Calculated properties

Calculations on an O atom (bonded to 2 In and 2 Zn; 3.05 Å from the defect) at interstitial H (charge +1; as a hydroxyl; nearest metals In at 2.6 Å, In at 2.7 Å, In at 2.7 Å, In at 2.8 Å and In at 2.9 Å) in amorphous indium-zinc oxide (1:1 In:Zn) with DFT (r2SCAN) (remark: such values missed their lab check; a learned potential made the glass) yield a quadrupole coupling C_Q of ¹⁷O of 1.36 MHz and a field-gradient asymmetry η of 0.66.
With r2SCAN+rVV10, we obtain for the band of the antisymmetric N-C stretch of CH3 bonded to N (mixed with the rock of CH3 bonded to N; the lower in wavenumber of 2 such; 2 modes per cell) at the reacting site after the step Ti(NMe2)4 → Ti(NMe2)3* + NMe2* on Ru(0001) + 1/4 ML O (hcp hollows, 2×2) (simulation cell of 1.0 nm²) (remark: such values missed their lab check in r2SCAN+rVV10; the product may have lower forms) a harmonic wavenumber of the band's lowest mode of 1036 cm-1 and a harmonic wavenumber of the band's highest mode of 1042 cm-1.
Calculations on the [Ce(C3H2O4)2(OH)(H2O)2]²⁻ anion in water (distorted pentagonal bipyramidal, doublet, ligand bound by 4 carboxyl O; ligand, in any protonation state: malonate) with B3LYP-D4/C-PCM with no outer waters yield a highest harmonic wavenumber of 3866 cm-1.
With r2SCAN with semicore states, we obtain for a Zn atom (bonded to 4 O at 1.93 to 2.03 Å) in amorphous indium-zinc oxide (1:5 In:Zn) (defect-free quenched configuration #3) (remark: such values missed their lab check; a learned potential made the glass) a quadrupole coupling C_Q of ⁶⁷Zn of 14.9 MHz.
With hybrid DFT (HSE06), we obtain for a Be–C defect pair (Be_C–C_i) in diamond (carbon) (charge -1, spin 1/2, about C1 symmetry, nucleus: C with 4 C at 1.48 to 1.56 Å, 2.05 Å from the atom with the most spin) (remark: this charge is never the stable one) an isotropic ¹³C hyperfine coupling a of 50.8 MHz, an axial ¹³C hyperfine coupling b (A∥ = a + 2b) of 3.63 MHz, a net spin on the atom (in its Voronoi cell) of 0.035 electrons, a net s spin on the atom (in its PAW sphere) of 0.007 electrons and a net p spin on the atom (in its PAW sphere) of 0.013 electrons.
With hybrid DFT (HSE06), we obtain for a C atom (bonded to 4 Si at 1.87 to 1.97 Å; 3.1 Å from the defect's centre; 1.3 Å into the 4H-SiC from the interface at the Si face (0001) of 4H-SiC) at a C vacancy (charge +2; 3.8 Å into the 4H-SiC from the interface at the Si face (0001) of 4H-SiC) in a stack of SiO2/4H-SiC (polar faces) (remark: one small model of the interface) an intrinsic-atomic-orbital (IAO) charge of C (ground state) of -1.04 e.
With rev-vdW-DF2, we obtain for the reaction Si3H8* + F* → SiH3SiH2SiH2* + HF* on Ru/Si-terminated CsCl-type RuSi(110) precovered with 12.3 F per nm² (A = 0.97 nm²) (remark: the layer has a lower arrangement that the search missed; the barrier may be too high, as the path starts above the reactants' lowest state; the surface itself rearranges; the layer rearranges into a lower form than its reference; may include a further rebuilding of the surface) a Si-H distance in the transition state (breaking bond) of 2.26 Å, a H-F distance in the transition state (forming bond) of 1.36 Å, a magnitude of the transition state's imaginary frequency (rigid slab) of 801 cm-1, a net Bader charge on the adsorbate in the transition state of 0.35 e and a zero-point correction to the forward barrier of -0.10 eV.
Calculations on an O atom (neighbours Ga at 1.83 Å (which has 4 O), Ga at 1.87 Å (4 O), Ga at 2.04 Å (5 O)) in amorphous gallium-zinc oxide (2:1 Ga:Zn) (defect-free, melt-quenched sample 1, broadened by 1 eV, energy scale aligned to the experimental peak of ZnO) with r2SCAN with half a core hole (remark: such values missed their lab check; a learned potential made the glass) yield an onset of the O K-edge absorption (where the cross-section reaches 0.25 Mb) of 532.29 eV, a centroid of the O K-edge absorption (over 528 to 548 eV) of 539.64 eV, a peak energy of the O K-edge absorption (1st of 2 peaks) of 534.2 eV and a peak energy of the O K-edge absorption (2nd of 2 peaks) of 540.2 eV.
With DFT (r2SCAN), we obtain for interstitial Zr diffusion in hafnon (hafnium silicate) (path: the lowest for long-range travel along one line, charge +4) (remark: not checked against measurements) a migration barrier of 1.23 eV.
Calculations on a Ga atom (with a share of the trapped electrons; neighbours O at 1.89, 1.93 and 1.94 Å; nearest metal Zn at 2.68 Å; 1.66 Å from the defect) at an O vacancy holding one H (charge -1; as H on metal; the missing O was bonded to 1 In, 1 Ga and 2 Zn; nearest metals Ga at 1.7 Å, Zn at 1.9 Å, Zn at 1.9 Å, In at 2.6 Å and Ga at 3.2 Å) in non-crystalline In–Ga–Zn oxide with [In]:[Ga]:[Zn] = 4:2:3 with LAK ΔSCF on r2SCAN geometries (remark: not checked against measurements; a learned potential made the glass; metals trap two of the electrons, and in HSE06 such forms are almost never as stable as charge +1; without the cell's charged background, about 0.2 eV higher per unit of positive charge) yield a core-level Ga 2p binding-energy shift (relative to its element's mean in the defect-free film) of -0.21 eV.
With PBEsol ΔSCF on HSE06 geometries, we obtain for an In atom (bonded to 1 O at 2.07 Å and 2 P at 2.46 to 2.55 Å; 0.0 Å from the defect's centre; 0.9 Å into the InP from the interface) at an In dangling bond (backed by two P and one O) (charge +1; 0.9 Å into the InP from the interface) in a stack of Al2O3 on In-terminated InP(001) (remark: atoms' shifts narrowly missed their lab check; one small model of the interface; includes a wider rearrangement of the stack) a core-level In 3d binding-energy shift (relative to the mean line inside the InP without the defect) of 0.82 eV, an initial-state part of the In 3d shift (relative to the mean line inside the InP without the defect) of 0.66 eV and a final-state (screening) part of the In 3d shift (relative to the mean line inside the InP without the defect) of 0.16 eV.
Calculations on ferroelectric orthorhombic (Pca2_1) Hf0.5Zr0.5O2(111) sandwiched between short-circuited Pt(111) electrodes (6 cation planes thick, ordered alloy, fcc Pt strained to fit the film, abrupt single-domain model, polarization counted from cubic fluorite, with 1 O removed for each outermost cation at its top interface) with r2SCAN+rVV10 (remark: not checked against measurements; an electrode reconstructed; such voltages were far off in lab checks, mostly with the wrong sign) yield a built-in voltage (top electron barrier minus bottom, at zero displacement field) of -0.92 V.
Calculations on an O atom (bonded to 1 In, 1 Ga and 1 Zn; 3.42 Å from the defect) at an O vacancy holding one H (charge -1; as H on metal; the missing O was bonded to 1 In, 1 Ga and 1 Zn; nearest metals Ga at 1.6 Å, In at 1.9 Å, Zn at 1.9 Å, Ga at 3.2 Å and In at 3.5 Å) in a-InGaZnO4 obtained at a quenching rate of 3 K ps⁻¹ with DFT (r2SCAN) (remark: not checked against measurements; a learned potential made the glass; metals trap two of the electrons, and in HSE06 such forms are almost never as stable as charge +1; includes a lasting rearrangement of the glass; without the cell's charged background, about 0.2 eV higher per unit of positive charge; with the core hole its sign may differ) yield an initial-state O 1s binding-energy shift (relative to its element's mean in the defect-free film) of 0.15 eV and an initial-state O 1s binding-energy shift (relative to the same atom without the defect) of -0.04 eV.
With DFT (r2SCAN), we obtain for the substitutional-interstitial Al-N pair (Al on the Rh site) in cubic rhodium metal (Rh) [Fm-3m] (supercell with 108 lattice sites) (remark: not checked against measurements; only an order of magnitude, with no vibrational entropy) a log10 of the equilibrium pairing constant (the pairs' concentration over the product of the lone atoms', all per host atom, in dilute solution at 100 °C) of 2.7 and a log10 of the equilibrium pairing constant (the pairs' concentration over the product of the lone atoms', all per host atom, in dilute solution at 400 °C) of 2.1.
Calculations on a P–H defect pair (P_Si–H_i) in zircon-type ZrSiO4 (q = -2) with DFT (r2SCAN) (remark: such values missed their lab check) yield an initial-state Si 2p binding-energy shift from the perfect crystal (mean over 2 atoms 3.0 Å from the defect's centre) of -0.45 eV, an initial-state O 1s binding-energy shift from the perfect crystal (one atom 3.1 Å from the defect's centre) of -0.83 eV, an initial-state O 1s binding-energy shift from the perfect crystal (one atom 3.2 Å from the defect's centre) of -0.46 eV, an initial-state O 1s binding-energy shift from the perfect crystal (one atom 3.3 Å from the defect's centre) of -0.67 eV, an initial-state O 1s binding-energy shift from the perfect crystal (one atom 3.4 Å from the defect's centre) of -0.72 eV and an initial-state O 1s binding-energy shift from the perfect crystal (one atom 4.7 Å from the defect's centre) of -0.93 eV.
With PBEsol on r2SCAN+rVV10 geometries, we obtain for a vacuum-separated ZrO2 (011) slab containing 8 cation planes and constructed from the non-centrosymmetric orthorhombic structure (space group Pca2_1) (c as the polar axis, 1×2 slab, 1 O²⁻ removed from the negative side and placed on the positive side in each 76 Å² cell) (remark: not checked against measurements; the bare film is only metastable) an energy change from the bare film (per pair of charges put on the faces, negative if favorable) of -1.120 eV.
With HSE06 on r2SCAN geometries, we obtain for an O atom (bonded to 2 In, 1 Ga and 1 Zn; to 1 In, 1 Ga and 1 Zn without the defect; 2.74 Å from the defect) at interstitial H (charge -1; as H on metal; nearest metals In at 1.8 Å, In at 2.2 Å, Zn at 2.8 Å, In at 3.2 Å and Ga at 3.4 Å) in non-crystalline In–Ga–Zn oxide with [In]:[Ga]:[Zn] = 3:2:1 (remark: such values missed their lab check; a learned potential made the glass; usually not the lowest form at this charge) a quadrupole coupling C_Q of ¹⁷O of -4.67 MHz.
Calculations on a Ga atom (bonded to 5 O; 3.93 Å from the defect) at an O vacancy holding one H (charge -1; as H on metal; the missing O was bonded to 1 In and 2 Ga; nearest metals Ga at 1.6 Å, In at 1.7 Å, Ga at 2.1 Å, Ga at 3.2 Å and Ga at 3.8 Å) in amorphous indium-gallium oxide (1:2 In:Ga) with LAK on r2SCAN geometries (remark: such values missed their lab check; a learned potential made the glass; metals trap two of the electrons, and in HSE06 such forms are almost never as stable as charge +1) yield a quadrupole coupling C_Q of ⁷¹Ga of -23.4 MHz.
Calculations on the gas-phase protolysis TaH3Cl2 + H2 → TaH4Cl + HCl with collision-limit rate theory on CCSD(T)//ωB97X-D3(BJ) (remark: the same calculation in ωB97M-V missed its lab check on rates; no saddle was found, and the real rate may be far lower) yield a log10 of an upper bound on the rate constant in cm³ molecule⁻¹ s⁻¹ (100 °C, high-pressure limit) of -36.4, a log10 of an upper bound on the rate constant in cm³ molecule⁻¹ s⁻¹ (200 °C, high-pressure limit) of -30.3, a log10 of an upper bound on the rate constant in cm³ molecule⁻¹ s⁻¹ (300 °C, high-pressure limit) of -26.4 and a log10 of an upper bound on the rate constant in cm³ molecule⁻¹ s⁻¹ (400 °C, high-pressure limit) of -23.6.
Calculations on Mn substituting for Ni at the Σ9 (221)[1-10] symmetric tilt grain boundary in CsCl-type NiAl (4.06 solute atoms per nm²) with DFT (PBEsol) (remark: a lower structure may exist) yield a magnetic moment of the Mn solute of 2.54 μB.
Calculations on the second transition state in the aqueous cleavage of the Si-N bond of Si(OSiH3)2(NH2)-NHSiH3 (a cluster model of silicon oxynitride) by HO2⁻ (keeping its O-O bond) (3 further explicit waters, etchant at 1 mol/L, associative path; at this point: H transfer) with B3LYP-D4/C-PCM yield a Si-N distance (bond to the leaving group) of 1.914 Å and a magnitude of the imaginary frequency of 911 cm-1.
With DFT (r2SCAN), we obtain for a Zn atom (with a share of the trapped electrons; neighbours O at 1.87, 2.13 and 2.18 Å; nearest metal Ga at 2.48 Å; 1.41 Å from the defect) at an O vacancy (charge 0; the missing O was bonded to 1 Ga and 2 Zn; nearest metals Zn at 1.4 Å, Ga at 1.7 Å, Zn at 1.9 Å, Ga at 3.1 Å and Ga at 3.4 Å) in amorphous gallium-zinc oxide (1:1 Ga:Zn) (remark: a learned potential made the glass) a gain of s electrons in the atom's sphere (relative to the same atom without the defect) of 0.08.
Calculations on a Ga atom (bonded to 4 O; 3.30 Å from the defect) at an O vacancy (charge +2; the missing O was bonded to 1 In, 1 Ga and 1 Zn; nearest metals In at 2.1 Å, Ga at 2.1 Å, Zn at 2.4 Å, In at 3.2 Å and Ga at 3.3 Å) in amorphous In-Ga-Zn oxide (In:Ga:Zn = 3:1:1) with HSE06 on r2SCAN geometries (remark: such values missed their lab check; a learned potential made the glass) yield a quadrupole coupling C_Q of ⁷¹Ga of 15.1 MHz.
Calculations on the gas-phase dissociation PMe2(NiPr2)⁺ → PMe(NiPr2) + CH3⁺ with ωB97M-V//ωB97X-D3(BJ) (remark: not checked against measurements) yield a dissociation energy at 0 K of 5.74 eV.